1. ScSbO₄ (Cmmm): r²SCAN+rVV10 volume 11.8 Å³/atom